1. niobium disulphide in R$\bar{3}$m, #166, at a pressure of 1 GPa: GFN1-xTB (tight binding) density of states within about 0.2 eV of the Fermi level 1.056 states/eV per atom, mean Fermi velocity 2.049 10⁵ m/s
2. Sn$_{3}$SSe$_{2}$Te$_{3}$ in P3m1, #156: mBEEF density of states within about 0.2 eV of the Fermi level 0.459 states/eV per atom
3. ZnAl$_{2}$B$_{6}$ in P6/mmm, #191, fixed MgAl$_{2}$B$_{6}$ cell: HSE06 density of states within about 0.2 eV of the Fermi level 0.082 states/eV per atom
4. BaSrZn$_{2}$SiAl in P3m1, #156: vdW-DF2 (remark: doubtful: the average over energy may be far from the value at the Fermi level itself, and can even change the other way) density of states within about 0.2 eV of the Fermi level 0.596 states/eV per atom
5. In$_{2}$Ga$_{2}$N$_{3}$Sb in R3m, #160: PBEsol density of states within about 0.2 eV of the Fermi level 0.198 states/eV per atom
6. Ca2PdNiZn in Imm2, +3% biaxial strain in the (001) plane, other dimensions held: HSE06 density of states within about 0.2 eV of the Fermi level 0.362 states/eV per atom, energy relative to the unstrained cell 14.56 meV/atom, mean in-plane stress, positive in tension 3.492 GPa
7. AuCu4 in I4/m: HISS density of states within about 0.2 eV of the Fermi level 0.217 states/eV per atom
8. niobium subcarbide in P$\bar{3}$m1, #164, biaxially strained by +2.4% in the (10$\bar{1}$0) plane, cell otherwise fixed: PBEsol density of states within about 0.2 eV of the Fermi level 0.485 states/eV per atom, mean Fermi velocity 2.809 10⁵ m/s, energy relative to the unstrained cell 25.75 meV/atom, mean in-plane stress, positive in tension 11.76 GPa